Simulation summary

one manganese atom on an unsupported 1H-phase TaS2 monolayer with one sulfur vacancy on the upper side, where it lands from above
functional: rev-vdW-DF2
Bader effective charge of Mn, positive for electron loss: 0.49 e
Mn magnetic moment (Hirshfeld): 3.98 μB
total magnetisation: 4.32 μB
nearest-neighbour Mn–S distance: 2.36 Å
nearest-neighbour Mn–Ta distance: 2.73 Å